Calculations on zinc-blende Si0.5Ge0.5 with HSE03 yield a calculated band gap of 0.96 eV. When Si0.5Ge0.5 (alloy, amorphous) is measured, the optical gap is 1.45 eV (film, hydrogenated a-Si,Ge:H, about 50 at.% Ge, glow discharge, Tauc plot).